Computed values

Task: estimate the r²SCAN result for Zr2As2TeSe (Imm2, No. 44).
Answer: tellurium 5s band centre (filled states only, Fermi level at zero) -11.21 eV, 5p orbital population per Te atom (occupied states) 4.2, tellurium 5p band centre (filled states only, Fermi level at zero) -2.87 eV, 4p orbital population per Se atom (occupied states) 4.5 and selenium 4p band centre (filled states only, Fermi level at zero) -2.80 eV

Task: estimate the r²SCAN+rVV10 result for La6As2Te3Se (C2/m, No. 12).
Answer: selenium 4p band centre (filled states only, Fermi level at zero) -4.45 eV

Task: estimate the r²SCAN+rVV10 result for ordered YTe0.25Se0.75 (Pm-3m, No. 221).
Answer: selenium 4p band centre (filled states only, Fermi level at zero) -5.17 eV

Q: What does r²SCAN give for Y8C3Se3S (R-3m, No. 166)?
A: The sulfur 3p band centre (filled states only, Fermi level at zero) is -5.28 eV.